Computed values

crystal	space group	case	functional	remark	specific surface energy [J/m²]
BeGeP2	Pmma	(101) surface	DFT-r2SCAN	-	1.0
ScCo4Cd(311) slab	F-43m	-	DFT-r2SCAN	-	1.9
Hg2Cd(111) slab	Pnnm	-	DFT-r2SCAN	-	0.4
B2 HfPt(100) slab	-	-	DFT-r2SCAN	-	1.4
Cs2TlAs3P4	Pnma	(100) surface	r2SCAN+rVV10	-	0.3
YGeO2(AsO4)	P21/m	(11-1) surface	DFT-r2SCAN	-	0.8
wurtzite gallium(III) antimonide(10-10) slab	-	-	DFT-r2SCAN	-	0.5
Ag3TeSe2(132) slab	Imm2	-	DFT-PBEsol	-	0.2
ullmannite-type BiIrSe(110) slab	-	-	DFT-r2SCAN	-	1.2
Fe5SiB2(105) slab	I4/mcm	-	DFT-r2SCAN	-	2.5
GeTe4(110) slab	I-42d	-	r2SCAN+rVV10	perhaps lowered by a distortion	0.4
Y2SbTe4(10-17) slab	R-3m	-	r2SCAN+rVV10	-	0.1
willemite (zinc orthosilicate)	-	(01-12) slab	DFT-r2SCAN	-	1.3
Ba3Y4O9(10-10) slab	P6322	-	DFT-r2SCAN	-	1.1
Ba2HfNbO6	Fm-3m	(111) surface	r2SCAN+rVV10	-	1.8
ternary skutterudite Ge3Ir2Se3	R-3	(10-11) surface	DFT-r2SCAN	-	1.0
Ta13Nb2	P42/mnm	(210) surface	DFT-PBEsol	-	2.8
MgIrIn(100) slab	P42/mmc	-	DFT-r2SCAN	-	1.2
AcBeSi	P63/mmc	(10-13) surface	DFT-r2SCAN	-	1.2
LuYCo4(130) slab	Immm	-	DFT-r2SCAN	-	1.9
ErMg2S3(10-12) slab	P-3m1	-	DFT-r2SCAN	-	0.6
Pt2TiO6(101) slab	P2/m	-	DFT-r2SCAN	-	0.5
LiZr3TaN6	C2	(111) surface	DFT-PBEsol	-	1.4
Tl2PbBiIn3S8(100) slab	C2/m	-	DFT-r2SCAN	-	0.4